## ordered Sc0.6In0.4N in I4/mmm, No. 139, -1% biaxial strain in the (001) plane
PBE0 results
computed smallest direct gap: 2.103 eV